First-principles data

Q: What does r2SCAN+rVV10 give for a-Nb0.59Ti0.41O2.29 (remark: a learned potential made the glass)?
A: The density is 4.168 g/cm³, the Young's modulus is 73.416 GPa, the mean coordination of the cations is 5.508, the mean bond length is 1.933 Å and the formation energy is -3.000 eV/atom.

Task: estimate the r2SCAN+rVV10 result for a-SiO2–CaO (59.2 mol% SiO2, 40.8 mol% CaO) (remark: a learned potential made the glass).
Answer: density 2.69 g/cm³

Task: estimate the r2SCAN with HSE06's shift result for a-Zn0.35In0.27Sn0.24Al0.14O1.45 (remark: a learned potential made the glass).
Answer: refractive index at 633 nm 2.030

Task: estimate the HSE06 result for amorphous magnesium silicon tantalum oxynitride (Si/(Mg+Si+Ta) = 0.4, Ta/(Mg+Si+Ta) = 0.15, N/(N+O) = 0.08) (remark: a learned potential made the glass).
Answer: calculated gap with tail states 4.652 eV